DFT results

Formula, Case, Functional, Remark, Result
ZnO (space group P63mc) doped with 1.2×10²¹ cm⁻³ Zr (2.78% of the Zn sublattice), "periodic array of neutral dopants, at the undoped r2SCAN lattice, site symmetry 3m", r2SCAN, not checked against measurements, mean nearest-neighbor distance of Zr 1.983 Å; shortest nearest-neighbor distance of Zr 1.980 Å; longest nearest-neighbor distance of Zr 1.991 Å; displacement of Zr from the lattice site 0.08 Å; mean nearest-neighbor distance of the replaced atom in the undoped host 1.973 Å
In2O3 (space group Ia-3) with 6.25% of the In atoms replaced by Zr (1.9×10²¹ cm⁻³), "periodic array of neutral dopants, site beside 6 O, at the undoped r2SCAN lattice, site symmetry 2", r2SCAN, "not checked against measurements; another form is close in energy, and other methods may prefer it", mean nearest-neighbor distance of Zr 2.120 Å; shortest nearest-neighbor distance of Zr 2.068 Å; longest nearest-neighbor distance of Zr 2.201 Å; displacement of Zr from the lattice site 0.01 Å; mean nearest-neighbor distance of the replaced atom in the undoped host 2.189 Å; mean linear lattice strain if the cell were freed 0.290 %